Calculated properties

- Si–O bond cleavage in SiF3-OSiH3 (a cluster model of SiO2) by HCl in aqueous solution, associative reaction path, 1 M etchant as a preformed complex, 3 added explicit waters: PBE0-D3(BJ)/SMD//B3LYP-D4 (remark: this method missed its lab check) Gibbs energy of the reactant complex relative to the separated reactants (25 °C) 24.5 kJ/mol, Gibbs energy of the first transition state relative to the separated reactants (Si-O forms, 25 °C) 44.8 kJ/mol, Gibbs energy of the first intermediate relative to the separated reactants (adduct, 25 °C) 36.2 kJ/mol, Gibbs energy of the second transition state relative to the separated reactants (H transfer, 25 °C) 63.1 kJ/mol, Gibbs energy of the second intermediate relative to the separated reactants (adduct, 25 °C) 41.0 kJ/mol, Gibbs energy of the third transition state relative to the separated reactants (Si-Cl forms and 2 H transfers, 25 °C) 76.9 kJ/mol
- aqueous cleavage of the Si-Si bond of Si(SiH3)(CH3)(OH)-SiH3 (a cluster model of silicon with carbon) by HF, 3 added explicit waters, c(etchant) = 1 mol/L, along the associative path: DLPNO-CCSD(T)/CBS//B3LYP-D4 plus ωB97M-V/SMD solvation (remark: this method missed its lab check) Gibbs energy of the reactant complex relative to the separated reactants (25 °C) 22.6 kJ/mol, Gibbs energy of the first transition state relative to the separated reactants (Si-F forms and 2 H transfers, 25 °C) 91.3 kJ/mol, Gibbs energy of the intermediate relative to the separated reactants (adduct, 25 °C) 79.1 kJ/mol, Gibbs energy of the second transition state relative to the separated reactants (Si-Si breaks and 2 H transfers, 25 °C) 96.2 kJ/mol, Gibbs energy of the product complex relative to the separated reactants (25 °C) -99.1 kJ/mol
- aqueous oxidation of the Ge-Ge bond of Ge(SiH3)2(OH)-GeH3 (a cluster model of SiGe) by peracetic acid, oxidation by a one-step mechanism, 1 mol dm⁻³ etchant, 3 explicit water molecules added: r²SCAN-D4/SMD//B3LYP-D4 (remark: this method missed its lab check) Gibbs energy of the reactant complex relative to the separated reactants (25 °C) 15.2 kJ/mol, Gibbs energy of the transition state relative to the separated reactants (3 Ge-O bonds form, Ge-Ge breaks and O-O breaks, 25 °C) 74.4 kJ/mol, Gibbs energy of the product complex relative to the separated reactants (25 °C) -338.5 kJ/mol
- aqueous-phase Si–N bond breaking by HF in silicon nitride modeled by the Si(NH2)3-N(SiH3)2 cluster, 3 added explicit waters, c(etchant) = 1 mol/L, along the associative path: PBE0-D3(BJ)/SMD//B3LYP-D4 (remark: this method missed its lab check) Gibbs energy of the reactant complex relative to the separated reactants (25 °C) -0.5 kJ/mol, Gibbs energy of the first transition state relative to the separated reactants (Si-F forms, 25 °C) 17.2 kJ/mol, Gibbs energy of the first intermediate relative to the separated reactants (adduct, 25 °C) -37.3 kJ/mol, Gibbs energy of the second transition state relative to the separated reactants (2 H transfers, 25 °C) 0.4 kJ/mol, Gibbs energy of the second intermediate relative to the separated reactants (adduct, 25 °C) -4.0 kJ/mol, Gibbs energy of the third transition state relative to the separated reactants (Si-O forms, 25 °C) 22.8 kJ/mol
- aqueous cleavage of the Si-O bond of Si(OH)3-OH by F⁻ with NH4⁺, associative reaction path, 1 M etchant as a preformed complex, 3 added explicit waters: r²SCAN-D4/SMD//B3LYP-D4 (remark: this method missed its lab check) Gibbs energy of the reactant complex relative to the separated reactants (25 °C) 4.9 kJ/mol, Gibbs energy of the first transition state relative to the separated reactants (Si-F forms, 25 °C) 40.6 kJ/mol, Gibbs energy of the intermediate relative to the separated reactants (adduct, 25 °C) 23.4 kJ/mol, Gibbs energy of the second transition state relative to the separated reactants (Si-O breaks and H transfer, 25 °C) 50.3 kJ/mol, Gibbs energy of the product complex relative to the separated reactants (25 °C) 18.0 kJ/mol
- aqueous cleavage of the Si-H bond of SiH(SiH3)2-H (a cluster model of silicon) by water (helped by F⁻), 3 added explicit waters, c(etchant) = 1 mol/L, along the associative path: ωB97M-V/C-PCM//B3LYP-D4 (remark: this method missed its lab check) Gibbs energy of the reactant complex relative to the separated reactants (25 °C) 34.6 kJ/mol, Gibbs energy of the first transition state relative to the separated reactants (Si-O forms and 2 H transfers, 25 °C) 92.1 kJ/mol, Gibbs energy of the intermediate relative to the separated reactants (adduct, 25 °C) 87.4 kJ/mol, Gibbs energy of the second transition state relative to the separated reactants (Si-H breaks and 2 H transfers, 25 °C) 112.6 kJ/mol, Gibbs energy of the product complex relative to the separated reactants (25 °C) -23.9 kJ/mol
- reaction of Si(NH2)2F-NHSiH3 (SiN cluster model) with liquid water to break the Si-N bond, no further explicit waters, etchant at 1 mol/L, associative path: DLPNO-CCSD(T)/CBS//B3LYP-D4 plus ωB97M-V/SMD solvation (remark: this method missed its lab check) Gibbs energy of the reactant complex relative to the separated reactants (25 °C) 11.1 kJ/mol, Gibbs energy of the first transition state relative to the separated reactants (Si-O forms and H transfer, 25 °C) 96.3 kJ/mol, Gibbs energy of the first intermediate relative to the separated reactants (adduct, 25 °C) -29.0 kJ/mol, Gibbs energy of the second transition state relative to the separated reactants (H transfer, 25 °C) 89.7 kJ/mol, Gibbs energy of the second intermediate relative to the separated reactants (adduct, 25 °C) 36.5 kJ/mol, Gibbs energy of the third transition state relative to the separated reactants (Si-N breaks, 25 °C) 43.6 kJ/mol
- Ge–Ge bond rupture on OH⁻ attack in aqueous medium (germanium represented by the cluster GeH(GeH3)(OH)–GeH3), 3 added explicit waters, c(etchant) = 1 mol/L, along the associative path: LC-ωPBE-D3(BJ)/SMD//B3LYP-D4 (remark: this method missed its lab check) Gibbs energy of the reactant complex relative to the separated reactants (25 °C) 17.6 kJ/mol, Gibbs energy of the first transition state relative to the separated reactants (Ge-O forms and H transfer, 25 °C) 44.3 kJ/mol, Gibbs energy of the first intermediate relative to the separated reactants (adduct, 25 °C) 41.1 kJ/mol, Gibbs energy of the second transition state relative to the separated reactants (Ge-Ge breaks, 25 °C) 89.6 kJ/mol, Gibbs energy of the second intermediate relative to the separated reactants (with the bond broken and a new group on the center, 25 °C) 75.9 kJ/mol, Gibbs energy of the third transition state relative to the separated reactants (H transfer, 25 °C) 88.2 kJ/mol
- the aqueous oxidation of the Si-Si bond of Si(OH)3-SiH3 (a cluster model of silicon) by HO2⁻, 2 further explicit waters, etchant at 1 mol/L, multistep oxidation: LC-ωPBE-D3(BJ)/SMD//B3LYP-D4 (remark: this method missed its lab check) Gibbs energy of the reactant complex relative to the separated reactants (25 °C) -3.5 kJ/mol, Gibbs energy of the first transition state relative to the separated reactants (Si-O forms, 25 °C) 20.4 kJ/mol, Gibbs energy of the intermediate relative to the separated reactants (adduct, 25 °C) 13.4 kJ/mol, Gibbs energy of the second transition state relative to the separated reactants (Si-O forms, Si-Si breaks, O-O breaks and H transfer, 25 °C) 48.9 kJ/mol, Gibbs energy of the product complex relative to the separated reactants (25 °C) -541.3 kJ/mol
- aqueous cleavage of the Si-O bond of Si(CH2NH2)(OH)2-OSiH3 (a cluster model of a low-k film or a silane's monolayer) by HF, 3 added explicit waters, c(etchant) = 1 mol/L, along the associative path: ωB97M-V/SMD//B3LYP-D4 (remark: this method missed its lab check) Gibbs energy of the reactant complex relative to the separated reactants (25 °C) -52.0 kJ/mol, Gibbs energy of the first transition state relative to the separated reactants (Si-F forms, 25 °C) -28.0 kJ/mol, Gibbs energy of the intermediate relative to the separated reactants (adduct, 25 °C) -44.6 kJ/mol, Gibbs energy of the second transition state relative to the separated reactants (Si-O breaks, 25 °C) -4.6 kJ/mol, Gibbs energy of the product complex relative to the separated reactants (25 °C) -27.9 kJ/mol
- splitting of SiH2(GeH3)-GeH3 (model cluster for SiGe) at its Si–Ge bond by the OH⁻ anion together with the N(CH3)4⁺ cation in aqueous medium, associative reaction path, 1 M etchant as a preformed complex, 3 added explicit waters: PBE0-D3(BJ)/SMD//B3LYP-D4 (remark: this method missed its lab check) Gibbs energy of the reactant complex relative to the separated reactants (25 °C) 23.2 kJ/mol, Gibbs energy of the first intermediate relative to the separated reactants (adduct, 25 °C) 21.9 kJ/mol, Gibbs energy of the second intermediate relative to the separated reactants (with the bond broken and a new group on the center, 25 °C) 18.5 kJ/mol, Gibbs energy of the third transition state relative to the separated reactants (H transfer, 25 °C) 20.6 kJ/mol, Gibbs energy of the product complex relative to the separated reactants (25 °C) -41.9 kJ/mol
- aqueous cleavage of the Ga-O bond of Ga(OH)2(H2O)-OIn(OH)2(H2O) (a cluster model of an oxide of In, Ga, Zn or Sn, such as IGZO or ITO) by HF2⁻, 3 additional explicit water molecules, 1 M etchant, pathway in which the metal first binds the incoming group: PBE0-D3(BJ)/SMD//B3LYP-D4 (remark: this method missed its lab check; includes the metal's uptake of water; the metal may hold too few waters; forms with a further bridge, which can be much lower, were left out) Gibbs energy of the reactant complex relative to the separated reactants (25 °C) -40.1 kJ/mol, Gibbs energy of the first transition state relative to the separated reactants (Ga-F forms, 25 °C) -23.1 kJ/mol, Gibbs energy of the first intermediate relative to the separated reactants (with the bond whole and a new group other than water on the metal, 25 °C) -38.5 kJ/mol, Gibbs energy of the second transition state relative to the separated reactants (Ga-F forms, 25 °C) -27.4 kJ/mol, Gibbs energy of the second intermediate relative to the separated reactants (with the bond whole and a new group other than water on the metal, 25 °C) -42.0 kJ/mol, Gibbs energy of the product complex relative to the separated reactants (25 °C) -33.3 kJ/mol
- the aqueous cleavage of the Ge-Si bond of GeHF2-SiH3 (a cluster model of SiGe) by HF2⁻, 3 further explicit waters, etchant at 1 mol/L, associative path: PBE0-D3(BJ)/SMD//B3LYP-D4 (remark: this method missed its lab check) Gibbs energy of the reactant complex relative to the separated reactants (25 °C) 27.6 kJ/mol, Gibbs energy of the first intermediate relative to the separated reactants (adduct, 25 °C) 13.4 kJ/mol, Gibbs energy of the second transition state relative to the separated reactants (Ge-F forms and 2 H transfers, 25 °C) 81.2 kJ/mol, Gibbs energy of the second intermediate relative to the separated reactants (adduct, 25 °C) 61.9 kJ/mol, Gibbs energy of the third transition state relative to the separated reactants (Ge-Si breaks and H transfer, 25 °C) 150.4 kJ/mol, Gibbs energy of the product complex relative to the separated reactants (25 °C) -4.5 kJ/mol
- aqueous cleavage of the Si-Si bond of SiF-Si under the dimer of a nine-atom cage cut from Si(100) and capped with H (a cluster model of silicon) by water, extra explicit H2O: 3, medium: pure water, mechanism: direct with no adduct: LC-ωPBE-D3(BJ)/SMD//B3LYP-D4 (remark: this method missed its lab check) Gibbs energy of the reactant complex relative to the separated reactants (25 °C) 24.1 kJ/mol, Gibbs energy of the intermediate relative to the separated reactants (with the bond broken and a new group on the center, 25 °C) 86.8 kJ/mol, Gibbs energy of the second transition state relative to the separated reactants (2 H transfers, 25 °C) 82.5 kJ/mol, Gibbs energy of the product complex relative to the separated reactants (25 °C) -63.3 kJ/mol
- Si–H bond oxidation in Si(OH)F2-H by aqueous H2O2, 3 extra explicit H2O, [etchant] = 1 M, multistep oxidation pathway: DLPNO-CCSD(T)/CBS//B3LYP-D4 plus ωB97M-V/SMD solvation (remark: this method missed its lab check) Gibbs energy of the reactant complex relative to the separated reactants (25 °C) 23.9 kJ/mol, Gibbs energy of the intermediate relative to the separated reactants (adduct, 25 °C) 55.2 kJ/mol, Gibbs energy of the second transition state relative to the separated reactants (H-O forms, Si-H breaks, O-O breaks and H transfer, 25 °C) 100.1 kJ/mol, Gibbs energy of the product complex relative to the separated reactants (25 °C) -443.5 kJ/mol
- attack by the O atom of aqueous NH2OH on SiO2 (modeled by the Si(OSiH3)3-OH cluster) with rupture of the Si–O bond, 3 added explicit waters, c(etchant) = 1 mol/L, along the associative path: LC-ωPBE-D3(BJ)/SMD//B3LYP-D4 (remark: this method missed its lab check) Gibbs energy of the reactant complex relative to the separated reactants (25 °C) 23.9 kJ/mol, Gibbs energy of the first transition state relative to the separated reactants (Si-O forms, 25 °C) 52.4 kJ/mol, Gibbs energy of the first intermediate relative to the separated reactants (adduct, 25 °C) 30.6 kJ/mol, Gibbs energy of the second intermediate relative to the separated reactants (adduct, 25 °C) 73.2 kJ/mol, Gibbs energy of the third transition state relative to the separated reactants (Si-O breaks, 25 °C) 82.7 kJ/mol, Gibbs energy of the product complex relative to the separated reactants (25 °C) 41.9 kJ/mol
- aqueous cleavage of the Si-O bond of SiF3-OSO2OH (a cluster model of SiO2 in sulfuric acid) by acid hydrolysis with H3O⁺, 3 added explicit waters, c(etchant) = 1 mol/L, along the associative path: r²SCAN-D4/SMD//B3LYP-D4 (remark: this method missed its lab check; probably too high, as the hydronium must stay beside the bond) Gibbs energy of the reactant complex relative to the separated reactants (25 °C) -12.7 kJ/mol, Gibbs energy of the first transition state relative to the separated reactants (Si-O forms, 25 °C) 11.0 kJ/mol, Gibbs energy of the first intermediate relative to the separated reactants (adduct, 25 °C) 8.7 kJ/mol, Gibbs energy of the second intermediate relative to the separated reactants (adduct, 25 °C) -7.3 kJ/mol, Gibbs energy of the third transition state relative to the separated reactants (Si-O breaks and 2 H transfers, 25 °C) 11.1 kJ/mol, Gibbs energy of the third intermediate relative to the separated reactants (adduct, 25 °C) 4.2 kJ/mol
- aqueous-phase rupture of the Si–O linkage by the HF2⁻ ion in hafnium silicate modeled as the cluster Si(OH)3-OHf(OH)3, 3 added explicit waters, c(etchant) = 1 mol/L, along the associative path: PBE0-D3(BJ)/SMD//B3LYP-D4 (remark: this method missed its lab check; includes the metal's uptake of water; the metal may hold too few waters; forms with a further bridge, which can be much lower, were left out) Gibbs energy of the reactant complex relative to the separated reactants (25 °C) -43.7 kJ/mol, Gibbs energy of the first transition state relative to the separated reactants (Si-F forms and H transfer, 25 °C) 18.5 kJ/mol, Gibbs energy of the intermediate relative to the separated reactants (adduct, 25 °C) -17.0 kJ/mol, Gibbs energy of the second transition state relative to the separated reactants (Si-O breaks, 25 °C) -9.4 kJ/mol, Gibbs energy of the product complex relative to the separated reactants (25 °C) -55.6 kJ/mol
- aqueous In-N scission with OH⁻ as the etching species (InCl2(H2O)-NH2 cluster for InN), 3 extra explicit H2O, [etchant] = 1 M, hydrolysis pathway: r²SCAN-D4/SMD//B3LYP-D4 (remark: this method missed its lab check; includes the metal's uptake of water; the metal may hold too few waters) Gibbs energy of the reactant complex relative to the separated reactants (25 °C) -44.3 kJ/mol, Gibbs energy of the transition state relative to the separated reactants (In-N breaks, 25 °C) -2.1 kJ/mol, Gibbs energy of the product complex relative to the separated reactants (25 °C) -9.4 kJ/mol
- hydrolytic cleavage of the Ge-Ge bond of Ge(GeH3)2F-GeH3 in liquid water (cluster model for Ge), extra explicit H2O: 3, medium: pure water, mechanism: direct with no adduct: PBE0-D3(BJ)/SMD//B3LYP-D4 (remark: this method missed its lab check) Gibbs energy of the reactant complex relative to the separated reactants (25 °C) 20.3 kJ/mol, Gibbs energy of the transition state relative to the separated reactants (Ge-O forms, Ge-Ge breaks and H transfer, 25 °C) 149.4 kJ/mol, Gibbs energy of the product complex relative to the separated reactants (25 °C) 24.2 kJ/mol
- aqueous Si-O scission with the HF/H3O⁺ pair as the etchant (SiF3-OSiF3 cluster for SiO2), associative reaction path, 1 M etchant as a preformed complex, 3 added explicit waters: r²SCAN-D4/SMD//B3LYP-D4 (remark: this method missed its lab check) Gibbs energy of the reactant complex relative to the separated reactants (25 °C) 31.4 kJ/mol, Gibbs energy of the first intermediate relative to the separated reactants (adduct, 25 °C) 17.6 kJ/mol, Gibbs energy of the second transition state relative to the separated reactants (Si-O forms, 25 °C) 28.7 kJ/mol, Gibbs energy of the second intermediate relative to the separated reactants (adduct, 25 °C) 21.9 kJ/mol, Gibbs energy of the third transition state relative to the separated reactants (H transfer, 25 °C) 32.3 kJ/mol, Gibbs energy of the third intermediate relative to the separated reactants (adduct, 25 °C) 27.0 kJ/mol
- Si–O bond cleavage in Si(OSiH3)3-OH (a cluster model of SiO2) by F⁻ in aqueous solution, 3 added explicit waters, c(etchant) = 1 mol/L, along the associative path: DLPNO-CCSD(T)/CBS//B3LYP-D4 plus ωB97M-V/SMD solvation (remark: this method missed its lab check) Gibbs energy of the reactant complex relative to the separated reactants (25 °C) 27.7 kJ/mol, Gibbs energy of the first transition state relative to the separated reactants (Si-F forms, 25 °C) 54.2 kJ/mol, Gibbs energy of the intermediate relative to the separated reactants (adduct, 25 °C) 32.4 kJ/mol, Gibbs energy of the second transition state relative to the separated reactants (Si-O breaks and H transfer, 25 °C) 98.0 kJ/mol, Gibbs energy of the product complex relative to the separated reactants (25 °C) 28.5 kJ/mol
- Si–Si scission by OH⁻(aq) at SiH-Si in a Si(111) cluster model (corner site, H-terminated Si10 cage), 3 more waters included explicitly, 1 mol dm⁻³ etchant, proceeds directly with no adduct: r²SCAN-D4/SMD//B3LYP-D4 (remark: this method missed its lab check) Gibbs energy of the reactant complex relative to the separated reactants (25 °C) 28.6 kJ/mol, Gibbs energy of the first transition state relative to the separated reactants (Si-O forms, Si-Si breaks and H transfer, 25 °C) 63.3 kJ/mol, Gibbs energy of the intermediate relative to the separated reactants (with the bond broken and a new group on the center, 25 °C) 31.7 kJ/mol, Gibbs energy of the second transition state relative to the separated reactants (H transfer, 25 °C) 44.6 kJ/mol, Gibbs energy of the product complex relative to the separated reactants (25 °C) -42.5 kJ/mol
- the aqueous oxidation of the Si-Si bond of SiH3-SiH3 (a cluster model of silicon) by peracetic acid, 3 further explicit waters, etchant at 1 mol/L, one-step oxidation: ωB97M-V/C-PCM//B3LYP-D4 (remark: this method missed its lab check) Gibbs energy of the reactant complex relative to the separated reactants (25 °C) 32.4 kJ/mol, Gibbs energy of the transition state relative to the separated reactants (2 Si-O bonds form, Si-Si breaks, O-O breaks and H transfer, 25 °C) 133.7 kJ/mol, Gibbs energy of the product complex relative to the separated reactants (25 °C) -477.1 kJ/mol